Calculations on Ca2CuInP2 in P-6m2, No. 187 with PBEsol yield a density of states within about 0.2 eV of the Fermi energy of 0.466 states/eV per atom. Calculations on Ge2Se3S in Fmm2 with r2SCAN yield a formation energy per atom of 0.04 eV per atom. Calculations on Zn3S2Te in Imm2 with Stillinger-Weber (force field) yield a G_VRH of 35.10 GPa, an E_Hill of 92.97 GPa, a VRH Poisson's ratio of 0.324, an isotropic aggregate V_P of 5.356 km/s, a transverse wave speed c_T in a polycrystalline solid of 2.732 km/s and a Debye characteristic temperature from elastic data of 321.3 K. Calculations on Ga2Pd2ScZn in P-3m1, No. 164 with PET-OMat-S (machine-learned potential) yield a minimum optical phonon frequency ω_min at the Γ point (imaginary modes negative) of 44.19 1/cm. With HSE06, we obtain for InSr4Zn in P4/mmm, No. 123 a density of states within about 0.2 eV of the Fermi energy of 0.660 states/eV per atom. Calculations on PdPtZn8 in P4/m, No. 83 with PBEsol yield a minimum optical phonon frequency ω_min at the Γ point (imaginary modes negative) of 88.84 1/cm. With r2SCAN, we obtain for BiO6ScSr2 in R-3, No. 148 a minimum optical phonon frequency ω_min at the Γ point (imaginary modes negative) of -34.01 1/cm, an average high-frequency dielectric constant of 4.389, an isotropically averaged refractive index n(λ → ∞) of 2.095 and a Δn (n_e − n_o) of -0.023. With MS-B86bl, we obtain for AuIn5 in P4/mmm, No. 123 a density of states within about 0.2 eV of the Fermi energy of 0.405 states/eV per atom.